Computed values

WC predicts that PdNi2 (space group P-3m1) has a magnetic moment of 0.57 μB per atom.

GGA-PBEsol predicts that TaPt2S4Te2 (space group C2/m) (remark: doubtful: a missing or small moment may come from starting with too little spin, or none) has a density of states within about 0.2 eV of the Fermi level of 0.593 states/eV per atom.

r2SCAN+SOC predicts that Mg5RhZn (space group P4/mmm) has a volume of 19.5 Å³ per atom.

SevenNet-l3i5 (machine-learned potential) predicts that Cd2GeSiP4 (space group I-4) has a bulk modulus of 65 GPa.

SevenNet-l3i5 (machine-learned potential) predicts that Mo3Co3Ag2 (space group Pmm2) (remark: without LO-TO splitting) has a highest zone-center phonon of 287 cm⁻¹.

HSE gives BeZnGe2As4 (space group I-42m) a calculated band gap of 0.48 eV.

DD-r2SCANH gives C28H30O2S2 (space group P-1) a calculated smallest direct gap of 2.854 eV.

GGA-PBEsol gives RbSeO4F (space group P-1) (on the lattice of RbSO4F) a mean distance to the nearest neighbour of 1.753 Å and a mean distance from the Se site to its 3 nearest neighbours of 1.635 Å.

AK13 predicts that C6H9N3S2 (space group P2_1) has a mean electronic relative permittivity of 2.674 and a long-wavelength refractive index (mean over directions) of 1.635.

r²SCAN gives MgMoSe4 (space group P2/c) a density of states within about 0.4 eV of the Fermi level of 0.360 states/eV per atom.

r2SCAN+D3(BJ) gives Bi3SbSeTe5 (space group R3m) a hole mass (harmonic mean over directions) of 0.265 m_e.

SOGGA gives Ni4InGa5 (space group Cm) a formation energy of -0.42 eV per atom.

HSE06+D3(BJ) predicts that AsOF (space group P2_1/c) has a calculated band gap of 5.36 eV.

HSE predicts that WMoSi4C6 (space group P3m1) has a calculated band gap of 0.00 eV.

HSE gives CTe2 (space group P4_2/mnm) (at 2 GPa) (remark: doubtful) a hole mass (harmonic mean over directions) of 0.337 m_e.

HSE gives Nb3CrAl2C2 (space group P3m1) a formation energy of -0.38 eV per atom.

HSE predicts that BeCu2SiS4 (space group I-42m) has a calculated band gap of 2.76 eV.

AM05 predicts that Ca2ScPd4Ge3 (space group P-4m2) has a density of states within about 0.2 eV of the Fermi level of 0.492 states/eV per atom.

HSE predicts that VNi4Si5 (space group P3m1) has a formation energy of -0.32 eV per atom.

GGA-PBEsol gives Sb2S2Te (space group I4/mmm) a density of states within about 0.2 eV of the Fermi level of 0.247 states/eV per atom.

GW (G0W0 from r2SCAN) predicts that TiGa2F8 (space group C2/m) has a calculated smallest direct gap of 5.134 eV.

HSE predicts that PdPtZnTe6 (space group P312) (remark: doubtful: it includes the strain energy of another functional's geometry) has a formation energy of -0.32 eV per atom.

r²SCAN predicts that zinc-blende WC has a density of states within about 0.2 eV of the Fermi level of 0.533 states/eV per atom, a mean Fermi velocity of 4.411 10⁵ m/s and an energy relative to the P4/nmm structure of 220.4 meV/atom.

GGA-PBEsol gives CrIn (space group Fd-3m) a magnetic moment of 0.00 μB per atom.

r²SCAN gives Co2In2SnSb (space group R3m) a bulk modulus of 100 GPa.

PET-MAD-S 1.6 (machine-learned potential) gives Ca3Cu2O5 (space group Immm) (-1% biaxial strain in the (010) plane) a volume of 11.9 Å³ per atom.

PET-OMAD-S (machine-learned potential) predicts that Pb3YTe4 (space group Cmmm) (remark: doubtful: it relaxed to a cell whose proportions differ from the given one's by over 8%) has a formation energy of -0.61 eV per atom.

PET-OMAD-S (machine-learned potential) predicts that Ir2HgGa (space group P4_2/mmc) has a transverse speed of sound in a polycrystal of 1.886 km/s and an elastic Debye temperature of 254.9 K.

r²SCAN predicts that Fe6Co2MnNi (space group P4mm) (P4mm order with 14% unlike pairs) has a magnetic moment of 2.48 μB per atom.

SCAN+rVV10 predicts that FrK2NbO4 (space group I-42m) (remark: doubtful: it includes the strain energy of another functional's geometry) has a formation energy of -2.45 eV per atom.

LDA predicts that Hf3V4N7 (space group C2/m) (on the lattice of Hf3Nb4N7) has a calculated band gap of 0.00 eV.

PET-MAD-S 1.6 (machine-learned potential) gives Hf4NbC4 (space group I4/m) an elastic constant C44 of 118.8 GPa, a Poisson's ratio (Hill average) of 0.200, a longitudinal speed of sound in a polycrystal of 5.678 km/s, a transverse speed of sound in a polycrystal of 3.478 km/s and an elastic Debye temperature of 480.8 K.